Computed values

Crystal	Functional	Remark	Bond dissociation energy at 0 K [eV]
gas-phase dissociation SiMe2(nPr) → SiMe(nPr) + CH3	r²SCAN-D4//ωB97X-D3(BJ)	not checked against measurements	2.78